r2SCAN shifted to the HSE06 gap predicts that Na2PdO2 (Cmc21) has a refractive index at long wavelengths of 2.00, an electronic permittivity of 3.99, a refractive index at 589 nm of 2.07, a birefringence at long wavelengths of 0.216, a birefringence at 589 nm of 0.237 and a Abbe number of 19.
r2SCAN+rVV10 shifted to the HSE06 gap predicts that trigonal cesium antimony iodide (P3̄m1) has a refractive index at long wavelengths of 2.47, an electronic permittivity of 6.12, a refractive index at 589 nm of 3.24, a birefringence at long wavelengths of 0.012, a birefringence at 589 nm of 0.080 and an onset of direct absorption at 1 per μm of 1.93 eV.